| crystal | theory | Mo-C distance in the transition state (breaking bond) [Å] | magnitude of the transition state's imaginary frequency (rigid slab) [cm-1] | net Bader charge on the adsorbate in the transition state [e] | zero-point correction to the forward barrier [eV] |
|---|---|---|---|---|---|
| reaction Mo(cyclo[CCHCHCHCH])(Cp)* → Mo(Cp)* + cyclo[CCHCHCHCH]* on Mo(111) | rev-vdW-DF2 | 2.65 | 120 | -1.62 | -0.07 |